First-principles data

Formula & Space group & Functional & Result & experiment \\
\hline
C-type aluminium metaphosphate & - & r2SCAN & E_above_hull 0.0 meV/atom; cohesive energy Ec 5.57 eV atom⁻¹; crystallographic density Dx 2.94 g/cm³ & density = 2.9 g/cm³ (monoclinic, single crystal, direct density measurement) \\
BaIrGe2 & Cmcm & r2SCAN & reflectance at 450 nm 38 %; reflectance at 550 nm 39 %; reflectance at 633 nm 42 %; reflectance at 650 nm 43 % & - \\
CuAu6In & P4/mmm & r2SCAN & Bader partial charge averaged over Cu sites 0.41 e; Bader partial charge averaged over Au sites -0.22 e; Bader partial charge averaged over In sites 0.93 e & - \\
monoclinic CsCrPuCl₆ & C2, No. 5 & r²SCAN+U & principal component of the electric field gradient at the cesium site -4.64 ×10²¹ V/m²; Cs-site field-gradient asymmetry parameter 0.18; magnitude of CQ(Cs) 0.385 MHz; max. NQR freq. (Cs) 0.082 MHz; principal component of the electric field gradient at the chromium site -6.35 ×10²¹ V/m²; Cr-site field-gradient asymmetry parameter 0.01 & - \\